Simulation summary

With DFT-r2SCAN, we obtain for Y2Sc3Rh2 (C2/c) a magnetic moment of 0.00 μB/atom.
With DFT-r2SCAN, we obtain for Ti8MnCu3 (P4/mmm) (remark: the magnetic order is undecided) a magnetic moment of 0.25 μB/atom.
Calculations on Bi2(SeO3)3 (P21/c) with DFT-HSE06 yield a magnetic moment of 0.00 μB/atom.
With r2SCANh, we obtain for ZrVO4 (P2/c) a magnetic moment of 0.00 μB/atom.
With DFT-PBEsol, we obtain for Ru5Rh4 (I4/mmm) a magnetic moment of 0.00 μB/atom.
With r2SCAN+rVV10, we obtain for Y4GeTe4 (C2/m) a magnetic moment of 0.00 μB/atom.
With DFT-r2SCAN, we obtain for ThIr3 (Pm-3m) a magnetic moment of 0.00 μB/atom.
Calculations on CaGeN (P-3m1) with DFT-r2SCAN yield a magnetic moment of 0.00 μB/atom.
Calculations on Tl4SnTe3 (I4/mcm) with r2SCAN+rVV10 yield a magnetic moment of 0.00 μB/atom.
Calculations on SrSn2 (P-3m1) with r2SCAN+rVV10 yield a magnetic moment of 0.00 μB/atom.
Calculations on NaEuHg6 (P-6m2) with DFT-r2SCAN yield a magnetic moment of 0.91 μB/atom.
With DFT-r2SCAN, we obtain for CsBe4(BO3)3 (Pnma) a magnetic moment of 0.00 μB/atom.